r2SCAN meta-GGA predicts that tetragonal BaLiN (space group I4mm) has a mean electron mass of 0.28 electron masses.
revTPSS gives orthorhombic ordered Mg0.875Hg0.125O (space group Pmmm) a mean electron mass of 0.33 electron masses.
r2SCAN meta-GGA predicts that orthorhombic IrInS (space group Pmn2_1) (remark: doubtful) has a mean electron mass of 1.82 electron masses.
SG4 predicts that Al4As3Sb (space group P3m1) has a mean electron mass of 0.15 electron masses.
DFT (PBEsol) gives orthorhombic In2Al3As3P2 (space group Imm2) a mean electron mass of 0.12 electron masses.
DFT (PBEsol) predicts that tetragonal CaAl2S4 (space group P-42m) has a mean electron mass of 0.32 electron masses.
DFT (PBEsol) predicts that rhombohedral Ti2Pt2GeSi (space group R3m) has a mean electron mass of 0.54 electron masses.
PBEsol+D3 predicts that monoclinic Ba4O3F2 (space group C2/m) has a mean electron mass of 0.66 electron masses.
r2SCAN+D4 predicts that Mg3HgS2Se2 (space group Pmm2) has a mean electron mass of 0.24 electron masses.
r2SCAN meta-GGA gives rhombohedral Mg3ZnGe2O8 (space group R-3m) a mean electron mass of 0.32 electron masses.
mBJ gives K2ZnPbO4 (space group P2/m) a mean electron mass of 0.54 electron masses.
HSE06 hybrid DFT gives monoclinic Li2MoOF5 (space group Cm) (remark: doubtful) a mean electron mass of 5.83 electron masses.